First-principles data

Calculations on discandium trisulfide in Fddd, orthorhombic (at 1 GPa) with DFT-HSE06 yield an a of 7.373 angstrom, a unit cell dimension b of 10.36 angstrom, a unit-cell edge length c of 21.99 angstrom, a mass per unit volume of 2.945 g/cm³, an average nearest-neighbour interatomic distance of 2.550 angstrom and a minimum first-shell coordination distance d_min of Sc of 2.546 angstrom. Experimentally, Sc2S3 (orthorhombic, Fddd) at ambient pressure has a density of 2.91 g/cm³ (298 K). Calculations on SbSe3Sm4 in I4/mmm, tetragonal with DFT-PBEsol yield an a of 6.066 angstrom, a unit-cell edge length c of 12.10 angstrom, a mass per unit volume of 7.160 g/cm³, an average nearest-neighbour interatomic distance of 2.998 angstrom, a minimum first-shell coordination distance d_min of Se of 2.950 angstrom and a maximum distance from Se to its first-shell neighbors of 3.034 angstrom. With DFT-PBEsol, we obtain for cesium hexafluorobromate(V) in R-3m, rhombohedral an a of 5.763 angstrom, a mass per unit volume of 3.604 g/cm³ and an average nearest-neighbour interatomic distance of 2.057 angstrom. With DFT-r2SCAN, we obtain for Ag2FeO8Ru in I-4, tetragonal an a of 5.057 angstrom, a unit-cell edge length c of 11.45 angstrom, a mass per unit volume of 5.680 g/cm³ and an average nearest-neighbour interatomic distance of 1.813 angstrom. Calculations on zinc selenate in I4_1/a, tetragonal with r2SCAN+D3(BJ) yield an a of 4.489 angstrom, a mass per unit volume of 5.037 g/cm³, an average nearest-neighbour interatomic distance of 1.718 angstrom, a minimum first-shell coordination distance d_min of Zn of 2.004 angstrom and a maximum distance from Zn to its first-shell neighbors of 2.004 angstrom. Calculations on MgPb3S2SeTe in I4mm, tetragonal (+0.8% uniaxial strain along [110]) with DFT-r2SCAN yield an a of 6.020 angstrom, a unit-cell edge length c of 25.02 angstrom, a mass per unit volume of 6.713 g/cm³, an average nearest-neighbour interatomic distance of 2.772 angstrom, a minimum first-shell coordination distance d_min of Mg of 2.463 angstrom and a maximum distance from Mg to its first-shell neighbors of 2.580 angstrom. With DFT-r2SCAN, we obtain for Cu4Ti in I4/m, tetragonal an a of 5.805 angstrom, a unit-cell edge length c of 3.668 angstrom, a mass per unit volume of 8.116 g/cm³, an average nearest-neighbour interatomic distance of 2.574 angstrom, a minimum first-shell coordination distance d_min of Ti of 2.600 angstrom and a maximum distance from Ti to its first-shell neighbors of 2.600 angstrom. Experimentally, it has a = 5.84, c = 3.62 Å (α, D1a, MoNi4 type). With DFT-r2SCAN, we obtain for CrGaIrRu in R3m, rhombohedral (+1% uniaxial strain along [1-100]) an a of 4.269 angstrom, a unit-cell edge length c of 10.35 angstrom, a mass per unit volume of 12.74 g/cm³, an average nearest-neighbour interatomic distance of 2.587 angstrom, a minimum first-shell coordination distance d_min of Ru of 2.587 angstrom and a maximum distance from Ru to its first-shell neighbors of 2.619 angstrom. Calculations on LaCmBr3Cl3 in P-6, hexagonal (+1.5% uniaxial strain along [11-20]) with DFT-PBEsol yield an a of 7.638 angstrom, a unit-cell edge length c of 4.261 angstrom, a mass per unit volume of 5.604 g/cm³, an average nearest-neighbour interatomic distance of 2.934 angstrom, a minimum first-shell coordination distance d_min of La of 2.894 angstrom and a maximum distance from La to its first-shell neighbors of 3.136 angstrom. Calculations on F6MgMnRb2 in P4/mmm, tetragonal (+1.5% biaxial strain in the (001) plane) with DFT-HSE06 (remark: not the ground state) yield an a of 5.981 angstrom, a unit-cell edge length c of 4.138 angstrom, a mass per unit volume of 4.085 g/cm³, an average nearest-neighbour interatomic distance of 2.233 angstrom, a minimum first-shell coordination distance d_min of Mn of 2.069 angstrom and a maximum distance from Mn to its first-shell neighbors of 2.188 angstrom. Calculations on α-trilithium nitride with DFT-PBEsol yield an a of 3.609 angstrom, a unit-cell edge length c of 3.849 angstrom, a mass per unit volume of 1.332 g/cm³, an average nearest-neighbour interatomic distance of 2.004 angstrom, a minimum first-shell coordination distance d_min of N of 1.925 angstrom and a maximum distance from N to its first-shell neighbors of 2.084 angstrom. Measurements on it find a = 3.665, c = 3.89 Å (Li3N type, hP4) and a density of 1.3 g/cm³. Calculations on BeMnTe2 in I-42d, tetragonal with DFT-r2SCAN yield an a of 6.058 angstrom, a unit-cell edge length c of 11.65 angstrom, a mass per unit volume of 4.959 g/cm³ and an average nearest-neighbour interatomic distance of 2.532 angstrom. Calculations on Al2Ga2MgO8Zn in Imm2, orthorhombic (-1.5% biaxial strain in the (001) plane) with DFT-HSE06 yield an a of 5.681 angstrom, a unit cell dimension b of 5.759 angstrom, a unit-cell edge length c of 8.375 angstrom, a mass per unit volume of 4.983 g/cm³, an average nearest-neighbour interatomic distance of 1.928 angstrom and a minimum first-shell coordination distance d_min of Mg of 1.943 angstrom. Calculations on Hf5Ta in P-62m, hexagonal with DFT-r2SCAN yield an a of 5.466 angstrom, a unit-cell edge length c of 5.013 angstrom, a mass per unit volume of 13.74 g/cm³ and an average nearest-neighbour interatomic distance of 3.068 angstrom. With DFT-r2SCAN, we obtain for As4In7PSb2 in R3m, rhombohedral (+1.5% biaxial strain in the (10-10) plane) an a of 4.369 angstrom, a unit-cell edge length c of 76.52 angstrom, a mass per unit volume of 5.357 g/cm³, an average nearest-neighbour interatomic distance of 2.678 angstrom, a minimum first-shell coordination distance d_min of In of 2.588 angstrom and a maximum distance from In to its first-shell neighbors of 2.870 angstrom. With DFT-r2SCAN, we obtain for AlCdSbTe in R3m, rhombohedral an a of 4.465 angstrom, a unit-cell edge length c of 22.27 angstrom, a mass per unit volume of 5.037 g/cm³ and an average nearest-neighbour interatomic distance of 2.700 angstrom.